Computed values

| formula | system | theory | shortest bond between an Ru atom of the adsorbate and an Ru atom of the surface [Å] | closest C(ads)–Ru(surf) contact [Å] | closest O(ads)–Ru(surf) contact [Å] | longest carbon-carbon bond length in the adsorbate [Å] | longest Ru-O bond length in the adsorbate [Å] | longest C-O bond length in the adsorbate [Å] |
|---|---|---|---|---|---|---|---|---|
| Ru(acac)2(CO)2 adsorbed on Ru(0001) precovered with 1.9 acac per nm² | 1.59 nm² cell, acac: acetylacetonate | rev-vdW-DF2 | 2.90 | 2.05 | 2.09 | 1.51 | 2.13 | 1.36 |